SevenNet-0 (machine-learned potential) run on monoclinic CaMgNi3O8 in Cm finished: G_H = 35.18 GPa, VRH-averaged elastic modulus E = 94.45 GPa, largest normal-mode wavenumber at the simulation cell's Brillouin-zone center = 563.6 1/cm, mixing enthalpy with respect to C2/m Ca2Ni3O8 and C2/m Mg2Ni3O8 = 13.89 meV per atom, VRH Poisson's ratio = 0.342, longitudinal sound velocity v_l (polycrystalline) = 5.808 km s⁻¹